Computed values

hybrid DFT (HSE06) predicts that orthorhombic CuAgGa$_{4}$As$_{2}$Te$_{4}$ (C222) (at 2 GPa) has a largest Ga–ligand distance in the first coordination shell of 2.616 angstrom and a relative volume change of -3.215 %. DFT (r2SCAN) gives orthorhombic LaZn$_{2}$GaAl (Imm2) (at 4 GPa) a largest Ga–ligand distance in the first coordination shell of 2.570 angstrom and a relative volume change of -4.431 %. hybrid DFT (HSE06) predicts that Ga4BPAs4 (Imm2) (+1% biaxial strain in the (100) plane) has a largest Ga–ligand distance in the first coordination shell of 2.433 angstrom and a strain perpendicular to the (100) plane of -0.498 %. DFT (r2SCAN) gives InGaAl2P2SbAs (Cm) (-3% biaxial strain in the (010) plane) a largest Ga–ligand distance in the first coordination shell of 2.541 angstrom and a strain perpendicular to the (010) plane of 2.194 %. DFT (r2SCAN) gives orthorhombic YGa (Cmcm) (-1% uniaxial deformation along [100]) a largest Ga–ligand distance in the first coordination shell of 2.604 angstrom and an average lateral strain of 0.276 %. DFT (r2SCAN) predicts that monoclinic ordered In$_{0.2}$Ga$_{0.8}$N (Cm) (at 3 GPa) has a largest Ga–ligand distance in the first coordination shell of 1.962 angstrom and a relative volume change of -1.581 %. DFT (r2SCAN) gives monoclinic In$_{5}$GaP$_{4}$Sb$_{2}$ (Cm) (-1.6% isotropic strain within the (001) plane) a largest Ga–ligand distance in the first coordination shell of 2.621 angstrom and a strain perpendicular to the (001) plane of 1.330 %. hybrid DFT (HSE06) gives triclinic Cu$_{2}$Ga$_{4}$S$_{6}$IBr (P1) (at 4.5 GPa) a largest Ga–ligand distance in the first coordination shell of 2.498 angstrom and a relative volume change of -7.842 %. DFT (r2SCAN) predicts that LiAgCu4Ga2S8 (Amm2) has a largest Ga–ligand distance in the first coordination shell of 2.300 angstrom. DFT (r2SCAN) gives orthorhombic Ga$_{2}$Sn$_{4}$BiAs (Aem2) a largest Ga–ligand distance in the first coordination shell of 2.683 angstrom. hybrid DFT (HSE06) predicts that monoclinic Ga$_{2}$Al$_{8}$P$_{4}$Sb$_{5}$As (C2) (+2% isotropic strain within the (001) plane) has a largest Ga–ligand distance in the first coordination shell of 2.628 angstrom and a strain perpendicular to the (001) plane of -1.889 %. DFT (r2SCAN) predicts that CaPdGa (P21/c) (+3% biaxial strain in the (100) plane) has a largest Ga–ligand distance in the first coordination shell of 2.816 angstrom and a strain perpendicular to the (100) plane of -2.836 %. DFT (r2SCAN) gives orthorhombic Y$_{4}$Pt$_{3}$Ga (Pmm2) a largest Ga–ligand distance in the first coordination shell of 3.109 angstrom. DFT (r2SCAN) predicts that CrGa₂TeO₈ (Cmmm, #65) has a largest Ga–ligand distance in the first coordination shell of 2.018 angstrom. hybrid DFT (HSE06) predicts that monoclinic InGa$_{5}$Al$_{2}$As$_{8}$ (C2) (at 1.5 GPa) has a largest Ga–ligand distance in the first coordination shell of 2.470 angstrom and a relative volume change of -2.001 %. DFT (r2SCAN) predicts that ScInGaAlAs4 (Pm) (at 1 GPa) has a largest Ga–ligand distance in the first coordination shell of 2.477 angstrom and a relative volume change of -1.468 %. hybrid DFT (HSE06) gives wolframite-type gallium tantalate (+1% isotropic strain within the (001) plane) a largest Ga–ligand distance in the first coordination shell of 2.074 angstrom and a strain perpendicular to the (001) plane of -0.796 %.